DFT results

MgZrAuZn in F-43m by PBEsol+SOC -> bulk modulus 113 GPa
In6N4PAs in P3m1 by r2SCAN meta-GGA -> lowest optical phonon at the zone centre (negative if imaginary) 32.46 cm⁻¹
Mg2Mn2Ti in I4/mmm by DFT (PBEsol) (remark: doubtful) -> net magnetic moment 0.74 μB/atom
AgPSe in Pnma by PET-OMAD-S (machine-learned potential) -> lowest optical phonon at the zone centre (negative if imaginary) 17.83 cm⁻¹
HfZrS3Te in Cm, +0.75% biaxial strain in the (100) plane by rVV10 -> volume 25.8 Å³/atom
MgCdHg2Se4 in Cm by r2SCAN meta-GGA -> mean electron effective mass 0.05 m_e
Al5P3As2 in Cm, at a pressure of 2 GPa by DFT (PBEsol) -> lowest optical phonon at the zone centre (negative if imaginary) 81.41 cm⁻¹, mean electronic relative permittivity 8.722, long-wavelength refractive index (mean over directions) 2.953
LaAuO in P4/nmm by r2SCAN meta-GGA -> calculated band gap 0.48 eV
B4N2PAs in R3m by DFT (PBEsol) -> volume 9.1 Å³/atom
TiSi2C3 in P3m1 by rSCAN -> volume 11.2 Å³/atom
ThCr2Si2-type Rh2BaAs2 by DFT (PBEsol) -> volume 20.6 Å³/atom
Si4CGe3 in P3m1 by DFT (PBEsol) -> formation energy 0.28 eV/atom